Computed values

[HSE06] 2H-MoSe2 [P63/mmc], Sn on Mo's site, with the pure elements as reservoirs (remark: a hybrid suits this metal reservoir poorly; not checked against measurements): defect formation enthalpy with the Fermi energy at midgap = 4.27 eV, q minimizing the formation energy E_f(q) at EF = Eg/2 above the VBM = -1 e, charge-state +1 formation energy (EF at the VB maximum) = 4.45 eV, charge-state 0 formation energy (EF at the VB maximum) = 4.46 eV, charge-state -1 formation energy (EF at the VB maximum) = 4.97 eV, charge-state -2 formation energy (EF at the VB maximum) = 5.99 eV